Computed values

PET-MAD-S 1.6 (machine-learned potential) run on Ti₃NiSi₄ [No. 6], +1.5% biaxial strain in the (001) plane finished: E(ε) − E(0) = 4.119 meV per atom, average of the two in-plane principal stresses (tension taken as positive) = 2.902 GPa
PET-OMAD-S (machine-learned potential) run on GaAl4Sb5 [Imm2], -0.75% biaxial strain in the (010) plane finished: E(ε) − E(0) = 1.080 meV per atom, average of the two in-plane principal stresses (tension taken as positive) = -0.795 GPa
MACE-MPA-0+D3(BJ) (machine-learned potential) run on WCr₂Si₆ [No. 21], +2% biaxial strain in the (001) plane, other dimensions held finished: E(ε) − E(0) = 16.70 meV per atom, average of the two in-plane principal stresses (tension taken as positive) = 10.38 GPa
EAM (force field) run on TiTaW₂Co₁₂ [No. 38], -0.75% biaxial strain in the (001) plane finished: E(ε) − E(0) = 1.361 meV per atom, average of the two in-plane principal stresses (tension taken as positive) = -2.345 GPa
MEAM (force field) run on V3Co [Pm-3n], -0.8% biaxial strain in the (001) plane finished: E(ε) − E(0) = 1.232 meV per atom, average of the two in-plane principal stresses (tension taken as positive) = -1.917 GPa
PET-OMat-S (machine-learned potential) run on alpha-Mg₃Sb₂, -1% biaxial strain in the (11-20) plane finished: E(ε) − E(0) = 1.131 meV per atom, average of the two in-plane principal stresses (tension taken as positive) = -0.664 GPa
DFT-PBE run on Cu₂ZnSnS₄ [No. 121], +0.8% biaxial strain in the (100) plane finished: E(ε) − E(0) = 0.617 meV per atom
DFT-PBE run on CuIn2Se3Br [P1], +2% uniaxial strain along [100], other dimensions held finished: E(ε) − E(0) = 0.685 meV per atom, σ_uniaxial (tensile > 0) = 0.549 GPa
DFT-PBE run on C [Fd-3m], +1% biaxial strain in the (001) plane finished: E(ε) − E(0) = 3.854 meV per atom, average of the two in-plane principal stresses (tension taken as positive) = 11.04 GPa
DFT-PBEsol run on ordered NiGe₀.₅Si₀.₅ [No. 25], +2% biaxial strain in the (001) plane (remark: doubtful) finished: E(ε) − E(0) = 8.213 meV per atom
GFN1-xTB (tight binding) run on ordered W₀.₅Mo₀.₅Se₂ [No. 187], -0.8% biaxial strain in the (0001) plane (remark: doubtful: it relaxed to a cell whose proportions differ from the given one's by over 8%) finished: E(ε) − E(0) = 1.369 meV per atom, average of the two in-plane principal stresses (tension taken as positive) = -1.449 GPa
DFT-PBEsol run on Si5C4Ge [Cm], +1.6% biaxial strain in the (001) plane (remark: doubtful) finished: E(ε) − E(0) = 5.632 meV per atom
SevenNet-l3i5 (machine-learned potential) run on NbAs [No. 109], +1.2% uniaxial strain along [001] finished: E(ε) − E(0) = 0.907 meV per atom, σ_uniaxial (tensile > 0) = 1.351 GPa
DFT-PBE run on Sc₂SeTe₂ [No. 187], -2% biaxial strain in the (0001) plane finished: E(ε) − E(0) = 10.66 meV per atom, average of the two in-plane principal stresses (tension taken as positive) = -2.921 GPa
DFT-PBEsol run on gahnite (ZnAl₂O₄), +2.4% biaxial strain in the (001) plane, other dimensions held finished: E(ε) − E(0) = 14.05 meV per atom, average of the two in-plane principal stresses (tension taken as positive) = 9.682 GPa
SevenNet-0 (machine-learned potential) run on CrTaO₄ [No. 109], +1% biaxial strain in the (001) plane finished: E(ε) − E(0) = 2.158 meV per atom, average of the two in-plane principal stresses (tension taken as positive) = 3.010 GPa
DFT-PBE run on ordered Mg₀.₂₅Zn₀.₇₅O [No. 25], +1.6% uniaxial strain along [100] finished: E(ε) − E(0) = 1.080 meV per atom, σ_uniaxial (tensile > 0) = 1.813 GPa
DFT-PBEsol run on Sr2ZrTiO6 [I4/m], -0.75% uniaxial strain along [110] finished: E(ε) − E(0) = 0.668 meV per atom, σ_uniaxial (tensile > 0) = -2.005 GPa
rigid-ion Morse (force field) run on β-quartz SiO₂, +4.5% biaxial strain in the (0001) plane finished: E(ε) − E(0) = 25.15 meV per atom, average of the two in-plane principal stresses (tension taken as positive) = 6.366 GPa
MACE-MPA-0 (machine-learned potential) run on GeSi7 [P-43m], +2% uniaxial strain along [111] finished: E(ε) − E(0) = 3.757 meV per atom, σ_uniaxial (tensile > 0) = 2.902 GPa
Tersoff (force field) run on wurtzite BeO [P63mc], +1.12% shear strain between [0001] and [11-20] finished: E(ε) − E(0) = 0.475 meV per atom, shear component of the stress tensor = 1.830 GPa
MACE-MPA-0 (machine-learned potential) run on ordered ScIn₀.₅Ga₀.₅O₃ [No. 146], -2.25% biaxial strain in the (10-10) plane finished: E(ε) − E(0) = 9.929 meV per atom, average of the two in-plane principal stresses (tension taken as positive) = -6.015 GPa
DFT-PBEsol run on Cd₆S₃Se₂Te [No. 8], -0.8% uniaxial strain along [010] finished: E(ε) − E(0) = 0.315 meV per atom, σ_uniaxial (tensile > 0) = -0.369 GPa
DFT-PBEsol run on Y₂GeO₅ [No. 15], -2.4% biaxial strain in the (100) plane finished: E(ε) − E(0) = 6.444 meV per atom, average of the two in-plane principal stresses (tension taken as positive) = -2.981 GPa